According to GGA-PBEsol, Ba substituting for La in LaCu4In (space group F-43m) (1 in 4) has a substitution energy E_sub of 1.5 eV. According to HSE06 hybrid DFT, ordered Zr0.8Ti0.2Zn (110) (space group P4/mmm, #123) (9.2 Å film) has an electron work function of 4.1 eV. According to r2SCAN-L, a neutral Pt vacancy (V_Pt) in Hf2Pt3Ni3 (space group P6_3/mmc, #194) (48-atom cell, from the pure elements) (remark: doubtful: it includes the strain energy of another functional's geometry) has a defect formation energy of 2.2 eV. At the r2SCAN meta-GGA level, Ga3Al2NP4 (010) (space group Cm, #8) (7.5 Å film) shows a surface energy γ of 0.9 J/m². At the DFT-LDA level, Ca2Ir2Ni (100) (space group Immm, #71) (8.7 Å film) (remark: doubtful) shows a density of states N(E) averaged over approximately E_F ± 0.2 eV of 0.834 states/eV per atom. According to HSE06+D3, Hf substituting for Zr in ZrSe2Br2 (space group C2/m) (1 in 10) has a lattice parameter along the a axis of 6.777 Å, a lattice parameter b of 12.41 Å, a c of 7.222 Å, an average nearest-neighbor distance at the 8-coordinate dopant site of 2.732 Å and a relative change in volume per atom of -0.160 %. At the BEEF-vdW level, BaPd2Au4 (101) (space group I4/mmm, #139) (12.9 Å film) shows an electron work function of 5.0 eV. According to r2SCAN+SOC, the (100) surface of AuAg2 (space group Immm) (10.0 Å film) has an electron work function of 4.4 eV. According to HSE06@PBE, rutile-type zirconia has a theoretical largest E_g near the Fermi energy of 5.560 eV and a theoretical ε(lowest unoccupied) − ε(highest occupied) of 5.560 eV. Experiment gives ZrO2 (phase not stated) a band gap of 5.8 eV (indirect). At the SevenNet-0 (machine-learned potential) level, Cu3Au-type Ni3In shows a cell volume per atom of 13 Å3/atom. According to HSE06 hybrid DFT, a Cl substitutional on Se (Cl_Se) (site 2 of 3) in Ba6SSe5 (space group C2/m, #12) (1 in 20) has a substitution energy E_sub of 0.3 eV. At the r2SCAN meta-GGA level, an Ag substitutional on Cd (Ag_Cd) in ordered Cd0.25Zn0.75Se0.75Te0.25 (space group R3m, #160) (1 in 4) shows a lattice parameter along the a axis of 8.349 Å, a c of 10.10 Å, an average nearest-neighbor distance at the 4-coordinate dopant site of 2.629 Å and a relative change in volume per atom of -0.788 %. According to SevenNet-0 (machine-learned potential), CdZnGe2O6 (space group C2/c) has a shear modulus (VRH average) of 32.66 GPa, a modulus of elasticity (Hill average) of 84.91 GPa, a Poisson's ratio (Voigt–Reuss–Hill average) of 0.300, a longitudinal sound speed in the polycrystalline material of 4.742 km s⁻¹, a polycrystalline shear wave velocity of 2.535 km s⁻¹ and an elastic-constant Debye temperature T_D of 352.4 K. According to r2SCAN+rVV10, As substituting for S (next to 3 Ti) in a sheet of ZrTi2Sn2S10 (1 in 30) has an electron work function of 6.2 eV. At the GGA-PBEsol level, a neutral Zn vacancy (V_Zn) in Mg4Zn3 (space group R-3, #148) (28-atom cell, Zn-rich) shows a defect formation energy of 0.4 eV. According to r2SCAN meta-GGA, a neutral Ga-on-In antisite (Ga_In) (next to 1 Ga, 2 Se and 1 Te) in a sheet of In2Ga4Te5Se (36-atom cell) (remark: doubtful) has an electron affinity χ of 3.6 eV.